| crystal | case | theory | remark | result |
|---|---|---|---|---|
| clean 2×1-reconstructed Si(001) surface | band of the scissor of SbH2 bonded to Si (one mode per cell) at the reacting site after the step SbH3(g) → SbH2* + H* (at the two atoms of one dimer (bare Si and bare Si)), supercell cross-section 2.4 nm² | DFT-PBEsol | not checked against measurements; the product may have lower forms | infrared intensity (per cell, field normal to the surface) 0.1 km/mol |
| OH-terminated amorphous HfO2 (6.7 OH nm⁻²) | band of the bend of OH bonded to Hf (mixed with the bend of OH bonded to two Hf; Hf-O stretch of OH bonded to two Hf; the lower in wavenumber of 2 such; one mode per cell), supercell cross-section 1.2 nm² | DFT-PBEsol | not checked against measurements; one small patch, and a learned potential made the glass; rough, from few k-points | infrared intensity (per cell, summed over both in-plane directions) 84 km/mol |
| Q³ α-cristobalite SiO2(101) surface (4.9 SiOH nm⁻²) | band of the bend of OH bonded to Si (mixed with the Si-O stretch of OH bonded to Si; motion of the slab's own bonds; one mode per cell) at the reacting site before the step O-MoCl3(OH)* + H2O → O-MoCl2(OH)2* + HCl (earlier: MoCl5 binds at O-H and loses Cl as HCl, then H2O replaces the grafted group's Cl with OH, releasing HCl), supercell cross-section 1.6 nm² | r²SCAN+rVV10 | not checked against measurements | infrared intensity (per cell, field normal to the surface) 30 km/mol |
| fully passivated Ge(100)-2×1 with one SH on each dimer atom along one side of the row and one H on each along the other | band of the torsion of SH bonded to Ge (one mode per cell) at the reacting site before the step S-H* + HfCl4 → S-HfCl3* + HCl, supercell cross-section 1.3 nm² | DFT-PBEsol | not checked against measurements; rough, from few k-points | infrared intensity (per cell, summed over both in-plane directions) 3.2 km/mol |
| adsorbate-free Ru(0001) | band of the antisymmetric C-H stretch of CH3 bonded to C (4 modes per cell) at the reacting site after the step ZnEt2 → ZnEt* + Et*, supercell cross-section 1.0 nm² | r²SCAN+rVV10 | not checked against measurements; the product may have lower forms | infrared intensity (per cell, field normal to the surface) 24 km/mol |
| β-Si3N4(0001) surface terminated with 6.0 NH2 and 6.0 NH per nm² | band of the antisymmetric N-H stretch of weakly hydrogen-bonded NH2 bonded to Si (one mode per cell) at the reacting site after the step N-H* + RuCp2 → N-Ru(C5H5)* + CpH, supercell cross-section 1.5 nm² | DFT-PBEsol | not checked against measurements; the product may have lower forms; rough, from few k-points | infrared intensity (per cell, summed over both in-plane directions) 400 km/mol |
| amorphous InGaZnO4 with 6.9 OH per nm² | band of the symmetric C-H stretch of CH3 bonded to Si (the higher in wavenumber of 2 such; one mode per cell) at the reacting site after the step O-H* + O-SiMe2(NMe2)* → (O)2SiMe2* + HNMe2 (earlier: SiMe2(NMe2)2 binds at O-H and loses NMe2 as HNMe2), 1.2 nm² cell | rev-vdW-DF2 | not checked against measurements; one small patch, and a learned potential made the glass; the product may have lower forms | infrared intensity (per cell, field normal to the surface) 3.9 km/mol |
| adsorbate-free Ir(111) | band of the antisymmetric deformation of CH3 bonded to N (the higher in wavenumber of 2 such; 2 modes per cell) at the reacting site before the step NMe2* + H* → HNMe2 (earlier: HNMe2 dissociates at a bond to H), supercell cross-section 1.0 nm² | DFT-PBEsol | not checked against measurements | infrared intensity (per cell, field normal to the surface) 3.8 km/mol |